DFT results

crystal & space group & functional & result \\
\hline
Ba3SrF4Cl4 & I4mm & SevenNet-l3i5 (machine-learned potential) & Hill-averaged shear modulus GH 15.86 GPa; E_VRH 41.85 GPa; ω_max(Γ) of the simulation cell 283.5 cm⁻¹; energy of mixing ΔE_mix (reference states: SrFCl and BaFCl, both in space group P4/nmm) 7.639 meV/atom; isotropic Poisson ratio (VRH) 0.319; vL (polycrystal) 3.751 km s⁻¹ \\
ordered InP₀.₄As₀.₆ & R3m & PET-MAD-S 1.6+D3(BJ) (machine-learned potential) & Hill-averaged shear modulus GH 25.90 GPa; E_VRH 68.12 GPa; single-crystal elastic constant C11 102.2 GPa; single-crystal elastic constant C12 43.87 GPa; single-crystal elastic constant C13 37.55 GPa; single-crystal elastic constant C33 110.5 GPa \\